Computed values

HSE06 (partly with r2SCAN force constants) + T-matrix and Boltzmann transport run on 4H-silicon carbide, molybdenum atom occupying a silicon lattice site, 4H, Si(k) site, neutral charge state, 2 unpaired electrons, defect concentration 1×10²⁰ cm⁻³, directionally averaged (remark: the same calculation in r2SCAN missed its lab check; leaves out scattering by the defect's spin or reorientation; from a small supercell, whose images affect the defect strongly) finished: lattice thermal conductivity at 200 K = 267 W/(m K), lattice thermal conductivity at 400 K = 135 W/(m K), lattice thermal conductivity at 600 K = 94.7 W/(m K)
r2SCAN + T-matrix and Boltzmann transport run on monoclinic hafnium oxide, arsenic atom occupying an oxygen lattice site, threefold-coordinated O site, -1 charge state, off-center As, free-carrier scattering neglected, defect concentration 1×10²⁰ cm⁻³, directionally averaged (remark: this method missed its lab check on dopants that give free carriers; the defect's scattering is probably a little low; the host's anharmonic force constants fit less well than usual) finished: lattice thermal conductivity at 200 K = 13.1 W/(m K), lattice thermal conductivity at 400 K = 7.45 W/(m K), lattice thermal conductivity at 600 K = 5.39 W/(m K)
HSE06 (partly with r2SCAN force constants) + T-matrix and Boltzmann transport run on zinc-blende GeSi, antimony atom occupying a silicon lattice site, ordered structure, +1 charge state, defect concentration 1×10²⁰ cm⁻³, electron-phonon scattering neglected (remark: the same calculation in r2SCAN missed its lab check on dopants that give free carriers; the real, disordered material conducts heat much less well) finished: lattice thermal conductivity at 200 K = 77.6 W/(m K), lattice thermal conductivity at 400 K = 45.5 W/(m K), lattice thermal conductivity at 600 K = 33.8 W/(m K)
r2SCAN + T-matrix and Boltzmann transport run on α-Al2O3 (R-3c), Ca on Al's site, charge -1, no free-carrier scattering, 1e20 defects/cm³, averaged over directions (remark: this method missed its lab check on dopants that give free carriers; the defect's scattering is probably a little low) finished: lattice thermal conductivity at 200 K = 54.2 W/(m K), lattice thermal conductivity at 400 K = 23.0 W/(m K), lattice thermal conductivity at 600 K = 15.4 W/(m K)